formula & space group & system & functional & remark & result \\
\hline
zinc metaborate & I4/m & - & MACE-MPA-0 (machine-learned potential) & - & frequency of the lowest Γ-point optical mode (negative values denote imaginary frequencies) 155.7 cm^-1 \\
BaCu2O2 & I41/amd & - & PBEsol & - & frequency of the lowest Γ-point optical mode (negative values denote imaginary frequencies) 38.91 cm^-1 \\
Ir5NiCu4 & P3m1 & - & SevenNet-0 (machine-learned potential) & - & frequency of the lowest Γ-point optical mode (negative values denote imaginary frequencies) 24.40 cm^-1 \\
NaLiRu2Se6 & C2 & - & MACE-MPA-0 (machine-learned potential) & - & frequency of the lowest Γ-point optical mode (negative values denote imaginary frequencies) 49.26 cm^-1 \\
CsKGe2P2 & P3m1 & - & PBEsol & - & frequency of the lowest Γ-point optical mode (negative values denote imaginary frequencies) 50.48 cm^-1; E_onset (α = 10 μm⁻¹) 1.766 eV; reflectance at 589 nm 36.31 %; refractive index at 589 nm 3.854; optical extinction coefficient at a wavelength of 589 nm 0.801; refractive index at 193 nm 1.258 \\
B3AlP3As & Pmm2 & - & PET-MAD-S 1.6 (machine-learned potential) & - & frequency of the lowest Γ-point optical mode (negative values denote imaginary frequencies) 126.9 cm^-1 \\
PdCuPTe2 & Cmc21 & - & MACE-MPA-0 (machine-learned potential) & - & frequency of the lowest Γ-point optical mode (negative values denote imaginary frequencies) 44.86 cm^-1 \\
urea phase IV (CH4N2O) & - & at 1 GPa & HSE06+D3(BJ) & doubtful: it relaxed to a cell whose proportions differ from the given one's by over 8% & frequency of the lowest Γ-point optical mode (negative values denote imaginary frequencies) 105.0 cm^-1 \\
Cd3SeTe2 & I4/mmm & - & PET-OMAD-S (machine-learned potential) & - & frequency of the lowest Γ-point optical mode (negative values denote imaginary frequencies) 11.26 cm^-1 \\
MnPd7 & Cmmm & - & PET-OMat-S (machine-learned potential) & - & frequency of the lowest Γ-point optical mode (negative values denote imaginary frequencies) 88.25 cm^-1 \\
RuPtPdNi5 & P4/mmm & - & PET-OMat-S (machine-learned potential) & - & frequency of the lowest Γ-point optical mode (negative values denote imaginary frequencies) 104.2 cm^-1 \\
Mg5Zr4 & I4/mmm & - & EAM (force field) & - & frequency of the lowest Γ-point optical mode (negative values denote imaginary frequencies) 108.1 cm^-1 \\